First-principles data

compound & space group & system & functional & result \\
\hline
Si$_3$N$_4$ & - & knocked-on silicon atom, β-Si3N4 structure, bonded to 4 N, 182-atom cell at 0 K, kicked about 3° off the line of one of its bonds, towards that neighbour, 3° from pointing at a bonded neighbour, 90° from the c axis, on a line that passes 0.1 Å from the N atom 1.7 Å ahead, one trajectory after a recoil of 22.6 eV & r2SCAN molecular dynamics & recoil atom kinetic energy after 37.58 fs 0.72 eV; recoil atom kinetic energy after 55.97 fs 0.37 eV; recoil atom kinetic energy after 83.86 fs 1.08 eV; recoil atom kinetic energy after 122.43 fs 0.11 eV; recoil atom kinetic energy after 184.24 fs 0.20 eV; recoil atom kinetic energy after 275.46 fs 0.06 eV \\
cubic SiC & F-43m, No. 216 & knocked-on carbon atom, bonded to 4 Si, 184-atom cell at 0 K, kicked along [0.32 -0.48 1], 26° from pointing at a bonded neighbour, on a line that passes 0.8 Å from the Si atom 1.7 Å ahead, one trajectory after a recoil of 39.1 eV & r2SCAN molecular dynamics & recoil atom kinetic energy after 2.25 fs 33.49 eV; recoil atom kinetic energy after 3.16 fs 27.09 eV; recoil atom kinetic energy after 5.16 fs 16.03 eV; recoil atom kinetic energy after 7.05 fs 18.08 eV; recoil atom kinetic energy after 10.97 fs 16.45 eV; recoil atom kinetic energy after 15.82 fs 10.71 eV \\
HfO$_2$ & - & knocked-on oxygen atom, monoclinic baddeleyite structure, axes a < b < c, β = 99°, bonded to 3 Hf, 192-atom cell at 0 K, kicked along [-1 -0.35 0.36], 68° from pointing at a bonded neighbour, on a line that passes 0.8 Å from the Hf atom 3.5 Å ahead, one trajectory after a recoil of 35.7 eV & r2SCAN molecular dynamics & recoil atom kinetic energy after 2.71 fs 34.30 eV; recoil atom kinetic energy after 3.8 fs 33.22 eV; recoil atom kinetic energy after 5.46 fs 31.37 eV; recoil atom kinetic energy after 8.33 fs 27.61 eV; recoil atom kinetic energy after 12.68 fs 14.30 eV; recoil atom kinetic energy after 18.58 fs 13.79 eV \\
cubic Si & Fd-3m, No. 227 & knocked-on silicon atom, bonded to 4 Si, 144-atom cell at 0 K, kicked along [0.33 0.32 1], 30° from pointing at a bonded neighbour, on a line that passes 1.2 Å from the Si atom 2.0 Å ahead, one trajectory after a recoil of 24.8 eV & r2SCAN molecular dynamics & recoil atom kinetic energy after 3.47 fs 23.14 eV; recoil atom kinetic energy after 5.28 fs 20.79 eV; recoil atom kinetic energy after 7.2 fs 17.41 eV; recoil atom kinetic energy after 11.67 fs 11.82 eV; recoil atom kinetic energy after 16.75 fs 11.07 eV; recoil atom kinetic energy after 24.58 fs 10.47 eV \\
cubic SiGe & F-43m, No. 216 & knocked-on silicon atom, bonded to 4 Ge, 144-atom cell at 0 K, kicked along [-1 1 0.2], 43° from pointing at a bonded neighbour, on a line that passes 0.5 Å from the Si atom 3.9 Å ahead, one trajectory after a recoil of 11.9 eV & r2SCAN molecular dynamics & recoil atom kinetic energy after 36.31 fs 4.36 eV; recoil atom kinetic energy after 55.95 fs 1.56 eV; recoil atom kinetic energy after 83.05 fs 0.50 eV; recoil atom kinetic energy after 122.8 fs 0.44 eV; recoil atom kinetic energy after 187.38 fs 0.05 eV; recoil atom kinetic energy after 276.81 fs 0.05 eV \\
AlN & P63mc & recoiling N atom, wurtzite structure, bonded to 4 Al, 192-atom cell at 0 K, kicked about 3° off [000-1], 3° from pointing at a bonded neighbour, on a line that passes 0.1 Å from the Al atom 1.9 Å ahead, one trajectory after a recoil of 117 eV & r2SCAN molecular dynamics & recoil atom kinetic energy after 25.8 fs 9.10 eV; recoil atom kinetic energy after 38.68 fs 2.31 eV; recoil atom kinetic energy after 58.77 fs 1.13 eV; recoil atom kinetic energy after 88.09 fs 1.21 eV; recoil atom kinetic energy after 130.71 fs 0.60 eV; recoil atom kinetic energy after 196.79 fs 0.50 eV \\
cubic GaAs & F-43m, No. 216 & knocked-on arsenic atom, bonded to 4 Ga, 144-atom cell at 0 K, kicked about 3° off [111], 68° from pointing at a bonded neighbour, on a line that passes 2.1 Å from the Ga atom 4.2 Å ahead, one trajectory after a recoil of 11.9 eV & r2SCAN molecular dynamics & recoil atom kinetic energy after 59.28 fs 2.55 eV; recoil atom kinetic energy after 95.11 fs 0.69 eV; recoil atom kinetic energy after 140.11 fs 0.30 eV; recoil atom kinetic energy after 200.11 fs 0.00 eV; recoil atom kinetic energy after 305.11 fs 0.05 eV; recoil atom kinetic energy after 455.11 fs 0.25 eV \\